Formula & Symmetry & Theory & Average electron effective mass [m_e] \\
\hline
NaInSnF$_{6}$ & No. 149 & r²SCAN & 0.65 \\